Simulation summary

Within optB88-vdW//rev-vdW-DF2, the CH2C(O)CHC(CH2)O* + O* → CH2C(O)CHC(CH)O* + OH* step on the (111) surface of Pt (remark: not checked against measurements) is found to have a reaction energy with each species adsorbed separately of 0.20 eV.
the deposition of Mo5Si3(s) from 5 Mo(N(CH3)2)4(g) and 3 SiH3CH3(g) with release of 20 CH3NCH2(g), 13 H2(g) and 3 CH4(g) was studied in ωB97M(2) with measured sublimation enthalpies and rev-vdW-DF2's formation energy of the solid (remark: the same calculation in ωB97M-V missed its lab check), where its ΔH(298 K) of reaction equals 7.43 eV.
Within LAK on r2SCAN geometries, a Ga atom (bonded to 4 O; to 5 O without the defect; 2.10 Å from the defect) at an O vacancy (charge 0; the missing O was bonded to 2 In and 2 Ga; nearest metals In at 1.9 Å, Ga at 2.1 Å, Ga at 2.2 Å, In at 2.4 Å and Zn at 2.9 Å) in amorphous In-Ga-Zn oxide (In:Ga:Zn = 2:1:2) (remark: such values missed their lab check; a learned potential made the glass; it may ionize in a larger cell) is found to have a quadrupole interaction constant C_Q of the ⁷¹Ga nucleus of 30.8 MHz.
Fe on Si's site in 3C-SiC (space group F-43m) (3C polytype, charge +1, spin 1/2, about D2d symmetry, nucleus: C with 4 Si at 1.89 Å, 4.74 Å from the atom with the most spin, mean of 8 alike) was studied in r2SCAN on HSE06 geometries (remark: the ground state is unsure; may be spin-contaminated; in a test radical the isotropic part was over 25% off the all-electron value), where its ¹³C isotropic hyperfine parameter a_iso equals -1.35 MHz and its axial component b of the carbon-13 hyperfine tensor (A∥ = a + 2b) equals -0.54 MHz.
Within PBE0-D3(BJ)/SMD//B3LYP-D4, the Si-N cleavage reaction in silicon nitride wet etching by aqueous H2F3⁻ (model cluster Si(NHSiH3)(NH2)2-NHSiH3) (associative pathway, 3 additional explicit waters, etchant concentration 1 mol/L) (remark: this method missed its lab check) is found to have an Int3 adduct free energy vs. free reactants (25 °C) of -53.3 kJ/mol, a Gibbs free energy of the fourth intermediate (adduct) relative to the separated reactants at 25 °C of -29.5 kJ/mol, a ΔG (separated reactants → TS5, H transfer, T = 25 °C) of -24.3 kJ/mol, a Gibbs free energy of the fifth intermediate (adduct) relative to the separated reactants at 25 °C of -28.1 kJ/mol, a G_rel of the 6th TS (Si–N bond scission, T = 25 °C, zero at separated reactants) of -18.8 kJ/mol and a G(product complex) − G(separated reactants) at 25 °C of -70.1 kJ/mol.
Within RPBE on rescaled r2SCAN geometries, an extra N atom in amorphous Ta50N32O18 (in one cell, at the highest saddle of the easiest endless path, with nearby atoms Ta 1.98, Ta 2.03, Ta 2.08, Ta 2.13 Å away, without zero-point energy) (remark: not checked against measurements; a most stable site has a host atom moved to another place, and a lower one may have been missed; an unconverged hop may be higher; exchange with the host's own atoms wasn't searched, and may be easier; for H in metallic glasses such barriers are mostly above the measured ones; a learned potential made the glass) is found to have an E_a,diff of 2.13 eV.
Cu5 cluster adsorbed on the clean (001) surface of monoclinic WO3 (without surface reaction) was studied in DFT-PBEsol (remark: the same calculation in r2SCAN+rVV10 missed its lab check; the flat form isn't level), where its flat-lying to heaped or upright conversion energy equals -0.25 eV.
Within r2SCAN+rVV10, the band of the Al-O stretch of OH bonded to Al (mixed with the bend of OH bonded to Al; motion of the slab's own bonds; 4 modes per cell) at the reacting site before the step O-H* + HfCl4 → O-HfCl3* + HCl on AlN(10-10) passivated with one OH group on every outermost Al and one H atom on every outermost N (slab model with a cell area of 0.9 nm²) is found to have a harmonic vibrational frequency of the band's lowest mode of 758 cm-1 and a harmonic wavenumber of the highest mode in the band of 793 cm-1.
An O atom (bonded to 2 In, 1 Ga and 1 Zn at 1.85 to 2.26 Å) in amorphous In-Ga-Zn oxide (In:Ga:Zn = 3:2:1) (defect-free, quenched sample 4) was studied in LAK on r2SCAN geometries (remark: such values missed their lab check; a learned potential made the glass), where its ¹⁷O C_Q equals -2.70 MHz.
Within r2SCAN with a full core hole, an O atom (neighbours In at 2.12 Å (which has 5 O), In at 2.21 Å (5 O), In at 2.21 Å (6 O), In at 2.23 Å (6 O); 2.67 Å from the defect) at an O vacancy (charge 0; the missing O was bonded to 4 In; nearest metals In at 1.8 Å, In at 2.0 Å, In at 2.4 Å, In at 2.6 Å and In at 3.3 Å) in a-InGaO (In:Ga = 3:1) (1 eV broadening, energies calibrated against the measured ZnO peak) (remark: such values missed their lab check; a learned potential made the glass; it may ionize in a larger cell) is found to have a photon energy at which the O K-edge absorption cross section first reaches 0.25 Mb of 531.51 eV, an O K-edge absorption centroid position in the 528–548 eV window of 538.34 eV, a position of the 1st of 2 absorption peaks at the O K edge of 533.5 eV and an O K-edge XAS peak position (peak 2 of 2) of 538.3 eV.
Within r2SCAN+rVV10, initially bare α-MoO3(010), after replacing 5.4 O per nm² by S (1.29 nm² cell) (remark: the slab may be too thin) is found to have a ΔV_vac relative to the unmodified surface, referenced to the bulk-like potential in the slab interior of -0.84 eV.
The band of the rock of CH3 bonded to Ga (the higher in wavenumber of 2 such; 2 modes per cell) at the reacting site after the step Hf-O-H* + GaMe3 → Hf-O-GaMe2* + CH4 (earlier: HfCl4 binds at O-H and loses Cl as HCl, then H2O replaces the grafted group's Cl with OH, releasing HCl (three times)) on α-cristobalite SiO2(101) with 4.9 single silanols per nm² (1.6 nm² cell) was studied in DFT-PBEsol (remark: not checked against measurements; the product may have lower forms; rough, from few k-points), where its in-plane infrared intensity I_x + I_y per cell equals 84 km/mol.
Within HISS, interstitial H in amorphous In-Ga oxide (In:Ga = 1:2) (remark: a learned potential made the glass; the activation energy is too high, to judge by measurements) is found to have a standard deviation over samples of the long-range migration barrier from the deepest site, charge +1 of 0.23 eV.
Within detailed balance with unit sticking on r2SCAN+rVV10//rev-vdW-DF2, CH3CHCH2 adsorbed on the ScSi (010) face terminated by scandium and silicon (c axis shortest, b axis longest) (remark: the same calculation in rev-vdW-DF2 missed its lab check on binding energies) is found to have a log10(k_des/s⁻¹) at 200 °C of 7.6, a log10(k_des/s⁻¹) at 300 °C of 9.2 and a log10(k_des/s⁻¹) at 400 °C of 10.4.
Diffusion of the Cu_Zn-V_Zn complex in zinc-blende ZnS (space group F-43m, cubic) (path: the lowest for long-range travel, charge -2) was studied in DFT-r2SCAN (remark: a rival form or path lies close; a doubtful electronic state; it may have changed its form; not checked against measurements), where its activation energy for migration in the most favorable orientation, (001) biaxial strain of -2% equals 1.071 eV.
Within DFT-r2SCAN, an O atom (bonded to 1 In, 2 Ga and 1 Zn; 3.99 Å from the defect) at interstitial H (charge +1; as a hydroxyl; nearest metals Zn at 2.2 Å, Zn at 2.4 Å, In at 2.6 Å, Zn at 2.6 Å and Ga at 2.9 Å) in amorphous In-Ga-Zn-O (In:Ga:Zn = 1:3:2) (remark: not checked against measurements; a learned potential made the glass; without the cell's charged background, about 0.2 eV higher per unit of positive charge; with the core hole its sign may differ) is found to have an O 1s binding energy shift in the initial-state approximation, relative to the O mean in the pristine film of 0.35 eV and an initial-state chemical shift of the O 1s XPS binding energy from the same atom's defect-free value of 0.06 eV.
interstitial H in non-crystalline In-Sn oxide of metal ratio In:Sn = 9:1 (+1 charge state, OH with O bonded to In×3 (2.17/2.31/2.43 Å), d(H···O) = 2.25 Å to the next O) was studied in DFT-r2SCAN (remark: a learned potential made the glass; this method's wavenumbers just missed their lab check), where its calculated harmonic O-H stretch frequency equals 3657 cm-1, its r(O–H) equals 0.971 Å and its Bader charge of H equals 0.57 e.
interfacial diffusion of O at the W(110)/TiN(111) coincidence interface with N-terminated TiN (surface cell ratio 14:13, misorientation 0.8°, ε1 = 0.8% and ε2 = -2.2% in TiN) was studied in DFT-r2SCAN (remark: this method missed its lab check; an idealized interface), where its segregation energy from the W lattice interior, most stable bulk site as reference (negative = stable segregation) equals -2.77 eV.
Ti(0001)-supported Nb4 cluster (without surface reaction) was studied in RPBE (remark: the same calculation in r2SCAN+rVV10 missed its lab check; the slab's magnetism may be an artefact), where its flat-lying to heaped or upright conversion energy equals 1.38 eV.
Within r2SCAN on r2SCAN+rVV10 geometries, the reaction Si-H + HBr → Si-Br + H2 of one molecule with one Si-H bond in silicon-rich hydrogenated amorphous silicon nitride (SiN:H) with 13% H (modelled as Si52N56H16) (at one 1.49 Å bond picked as typical, with the attacked Si bonded to 2 H and 2 N, and the leaving H to 1 Si) (remark: barely checked against measurements; the glass is a bond-switching model; probably about 0.2 eV too low, to judge by coupled cluster on molecules) is found to have an E(TS) − E(free molecule) − E(empty glass) of 1.72 eV and an energy barrier relative to the most stable pre-reaction complex at the bond of 0.27 eV.
Within DFT-HSE06, the calcium-phosphorus pair (Ca_Ga–P_N) in GaN (gallium nitride) (spin state with total moment 0 μB for defect charge +1 and 1 μB for defect charge 0, metastable form of the defect at charge 0) (remark: a lower electronic state was found; one vibration describes it poorly; such values missed their lab check) is found to have a HR factor, q = +1, starting at the q = 0 geometry of 34, a ħω_eff, charge state q = +1, along the +1/0 configuration coordinate of 47 meV, a HR factor, q = 0, starting at the q = +1 geometry of 66 and a ħω_eff, charge state q = 0, along the +1/0 configuration coordinate of 31 meV.
Within DFT-HSE06, Pd on Zr's site in monoclinic ZrO2 (space group P21/c) (charge +2, spin 1, about C1 symmetry, nucleus: O with 3 Zr at 2.06 to 2.14 Å, 4.75 Å from the atom with the most spin) (remark: a lower, rearranged state exists) is found to have an isotropic part of the ¹⁷O hyperfine tensor of -4.44 MHz, a ¹⁷O anisotropic HFCC A_aniso (A∥ = A_iso + 2A_aniso) of -5.50 MHz, a Voronoi spin population of the atom of 0.064 electrons, a spin-up minus spin-down s occupation in the atom's PAW sphere of 0.002 electrons and a l = 1 component of the spin population in the atom's PAW sphere of 0.057 electrons.
an MFM capacitor at V = 0 (film: Pca21 HfO2 (001), both electrodes: W (110)) (8 cation planes thick, bcc W strained to fit the film, abrupt single-domain model, polarization counted from cubic fluorite, with 1 O added for each outermost cation at its top interface, polarized toward the top interface) was studied in LDA on r2SCAN+rVV10 geometries (remark: not checked against measurements), where its top-interface n-type SBH change from its stoichiometric value equals -0.49 eV.
The reaction O-H* + O-GaMe2* → (O)2GaMe* + CH4 (later ligand exchange; following O-H* + GaMe3 → O-GaMe2* + CH4; the grafted Ga is bonded to one O and one OH of the surface) on hydroxylated HfO2(-111) of the monoclinic phase, with 2.3 terminal and 2.3 bridging OH groups per nm² (computational cell spanning 1.31 nm^2) was studied in r2SCAN+rVV10, where its calculated energy gap of the unreacted thin slab including surface states equals 4.50 eV, its calculated thin-slab band gap with surface states for the activated complex equals 4.22 eV and its calculated thin-slab E_g including surface states after reaction and desorption of any gaseous byproduct equals 4.44 eV.